First-principles data

compound	system	method	remark	adiabatic electron affinity [eV]	anion vertical detachment energy [eV]
gaseous Hf(vinyl)(NMe2)3	name: tris(dimethylamido)(vinyl)hafnium	PBE0-D3(BJ)//ωB97X-D3(BJ)	not checked against measurements; the ion is at best metastable	-0.25	0.35